Calculated properties

Compound & Space group & System & Functional & Result \\
\hline
K$_2$NaIrH$_6$ & Fm-3m, #225 & Cd$_{Ir}$, 1 in every 4 substituted & r2SCAN meta-GGA & a-axis length 8.119 angstrom; doped-site bond distance d$_{avg}$, averaged over the 6 nearest neighbours 1.915 angstrom; ΔV/V (per-atom volumes) 3.743 % \\
SnGe$_3$Te$_4$ & R3m, #160 & Tl$_{Sn}$, 1 in every 4 substituted & r2SCAN meta-GGA & a-axis length 8.481 angstrom; lattice parameter c 11.55 angstrom; doped-site bond distance d$_{avg}$, averaged over the 6 nearest neighbours 3.178 angstrom; ΔV/V (per-atom volumes) 0.842 % \\